Crystal; Symmetry; Case; Theory; Result
Pb₃SeTe₂ (001) surface; #71; 20.1 Å film; DFT (PBEsol); "mean nearest-neighbour (NN) spacing 3.073 Å; extent of the slab's atomic coordinates along the surface normal 18.07 Å; minimum interatomic distance 2.896 Å"
Al₂SeTe; #160; 2D slab, 1 layer; PBE+D3(BJ); "mean nearest-neighbour (NN) spacing 2.551 Å; thickness between the outermost atoms 5.023 Å; lattice parameter a 3.901 Å"
BaHgO2; R-3m; (11-20) surface, 6.3 Å film; DFT (PBE); "mean nearest-neighbour (NN) spacing 2.130 Å; extent of the slab's atomic coordinates along the surface normal 3.941 Å; minimum interatomic distance 1.974 Å"
face-centered tetragonal In (110) surface; -; 7.3 Å film; DFT (PBE); "mean nearest-neighbour (NN) spacing 3.330 Å; extent of the slab's atomic coordinates along the surface normal 4.789 Å"